crystal & space group & case & method & remark & result & expt. \\
\hline
TiWN & P3m1 & - & DFT (LDA) & doubtful: it includes the strain energy of another functional's geometry & formation energy from the elements -1.2 eV atom⁻¹ & - \\
WMoS2Se2 & Cm & - & r²SCAN+D3(BJ) & - & me* 0.57 m₀ & - \\
MoSiC₂ & P3m1 & B dopant on a Si site (site 2 of 2), 1 in 8 & DFT-r2SCAN & - & energy of substitution 2.1 eV & - \\
rock-salt lead telluride & - & - & DFT-HSE06 & - & theoretical minimum vertical band gap 1.203 eV & smallest direct gap = 0.32 eV (rocksalt, 300 K, direct) \\